compound, symmetry, system, method, remark, result
orthorhombic K2AuP, #63, -, r2SCAN and r2SCAN+rVV10, -, highest polar LO phonon frequency 322 cm^-1
HgSbP, P3m1, -, r2SCAN+rVV10, -, highest lattice vibrational frequency 285 cm^-1; phonon band centre 122 cm^-1; first-moment Debye temperature 235 K; largest gap in the phonon spectrum 71 cm^-1; zero-point energy 22.8 meV atom⁻¹; cV(298 K) 0.203 J/(g K)
Na2GeS3, P21/c, holes, r2SCAN + SOC, -, 300 K Seebeck coefficient when doped to 1e+18 carriers per cubic centimeter 521 μV K⁻¹; 300 K Seebeck coefficient when doped to 1e+19 carriers per cubic centimeter 325 μV K⁻¹; 300 K Seebeck coefficient when doped to 1e+20 carriers per cubic centimeter 146 μV K⁻¹; 300 K Seebeck coefficient when doped to 1e+21 carriers per cubic centimeter 54 μV K⁻¹
chalcopyrite CuInSe2, I-42d, electrons, r2SCAN + SOC, "The undoped crystal's own electrons and holes change the coefficient by 10 μV/K or more up to 10¹⁸ per cm³ at 300 K, up to 10¹⁸ at 600 K and up to 10¹⁹ at 900 K, and the second set's often at heavier doping and lower temperature too. Those values hang on the gap, and on giving electrons and holes the same relaxation time. r2SCAN can close a real gap", 600 K Seebeck coefficient when doped to 1e+18 carriers per cubic centimeter -73 μV K⁻¹; 600 K Seebeck coefficient when doped to 1e+19 carriers per cubic centimeter -87 μV K⁻¹
double perovskite Ca2ScNbO6, -, at T = 600 K, r²SCAN, -, size of cubic forces relative to harmonic forces in per cent for classical thermal motion 21; Γ_4ph as a percentage of Γ_total for heat-carrying phonons 17; percentage of lattice thermal conductivity from wave-like tunnelling 35
rhombohedral Na5Sn2, #166, -, r²SCAN, -, mean on-site interatomic force constant (IFC) for Na 25 N/m; mean on-site interatomic force constant (IFC) for Sn 48 N/m
rhombohedral K2LiAlH6, #166, p-type conduction, HSE06 + SOC, -, 600 K Seebeck coefficient when doped to 1e+18 carriers per cubic centimeter 662 μV K⁻¹; 600 K Seebeck coefficient when doped to 1e+19 carriers per cubic centimeter 464 μV K⁻¹; 600 K Seebeck coefficient when doped to 1e+20 carriers per cubic centimeter 270 μV K⁻¹; 600 K Seebeck coefficient when doped to 1e+21 carriers per cubic centimeter 108 μV K⁻¹
BeBr2, Ibam, electrons, r2SCAN + SOC, -, 600 K Seebeck coefficient when doped to 1e+18 carriers per cubic centimeter -533 μV K⁻¹; 600 K Seebeck coefficient when doped to 1e+19 carriers per cubic centimeter -339 μV K⁻¹; 600 K Seebeck coefficient when doped to 1e+20 carriers per cubic centimeter -175 μV K⁻¹; 600 K Seebeck coefficient when doped to 1e+21 carriers per cubic centimeter -87 μV K⁻¹
orthorhombic LaMgInSe3, #63, -, r2SCAN+rVV10, has imaginary modes, softest phonon mode frequency (negative if unstable) -23 cm^-1; highest lattice vibrational frequency 337 cm^-1; maximum ωLO(Γ) 337 cm^-1
orthorhombic perovskite LaTmO3, -, at T = 300 K, r²SCAN, -, κL along a 2.8 W/mK; lattice contribution to the b-axis thermal conductivity 2.8 W/mK; c-axis phonon thermal conductivity kph 2.8 W/mK
monoclinic K2Au2P2Se6, #12, -, r2SCAN + SOC, "The undoped crystal's own electrons and holes change the coefficient by 10 μV/K or more up to 10¹⁸ per cm³ at 900 K, and the second set's often at heavier doping and lower temperature too. Those values hang on the gap, and on giving electrons and holes the same relaxation time. r2SCAN usually makes a gap too narrow. HSE06 gives these bands a gap of 1.74 eV", intrinsic thermopower along the most conductive direction at 600 K -522 μV K⁻¹; intrinsic thermopower along the most conductive direction at 900 K -391 μV K⁻¹; Seebeck coefficient S of the undoped material at 600 K along the axis of second-highest conductivity -631 μV K⁻¹; Seebeck coefficient S of the undoped material at 900 K along the axis of second-highest conductivity -474 μV K⁻¹; zero-doping Seebeck coefficient at 600 K in the third most conductive principal direction -424 μV K⁻¹; zero-doping Seebeck coefficient at 900 K in the third most conductive principal direction -235 μV K⁻¹
Ruddlesden-Popper Ba2SnO4, -, p-type conduction, r2SCAN + SOC, -, 600 K Seebeck coefficient when doped to 1e+18 carriers per cubic centimeter 806 μV K⁻¹; 600 K Seebeck coefficient when doped to 1e+19 carriers per cubic centimeter 608 μV K⁻¹; 600 K Seebeck coefficient when doped to 1e+20 carriers per cubic centimeter 410 μV K⁻¹; 600 K Seebeck coefficient when doped to 1e+21 carriers per cubic centimeter 215 μV K⁻¹
monoclinic ordered CaHf0.5Zr0.5N2, #10, at T = 600 K, r²SCAN, -, lattice thermal conductivity κL 4.5 W/mK; lattice thermal conductivity κ_pure of isotopically pure material 4.5 W/mK; lattice thermal conductivity at a crystallite size of 100 nm 3.6 W/mK; thermal diffusivity due to phonons 1.5 mm²/s; ρc_v 2.96 MJ/(m³ K); heat-capacity-weighted anharmonic phonon linewidth as a percentage of frequency 5.3
Tl2GeS3, P-1, holes, HSE06 + SOC, -, peak τ-scaled power factor σS²/τ at 300 K 12 ×10¹⁰ W/(m K² s); peak τ-scaled power factor σS²/τ at 600 K 30 ×10¹⁰ W/(m K² s); peak τ-scaled power factor σS²/τ at 900 K 45 ×10¹⁰ W/(m K² s)
scheelite-type LaAsO4, -, at T = 300 K, r²SCAN, -, cutoff frequency for 50% of the phonon heat transport 69 cm^-1; cutoff frequency for 90% of the phonon heat transport 186 cm^-1
orthorhombic BaZn2O3, #71, p-type conduction, HSE06 + SOC, -, 600 K Seebeck coefficient when doped to 1e+18 carriers per cubic centimeter 694 μV K⁻¹; 600 K Seebeck coefficient when doped to 1e+19 carriers per cubic centimeter 496 μV K⁻¹; 600 K Seebeck coefficient when doped to 1e+20 carriers per cubic centimeter 299 μV K⁻¹; 600 K Seebeck coefficient when doped to 1e+21 carriers per cubic centimeter 116 μV K⁻¹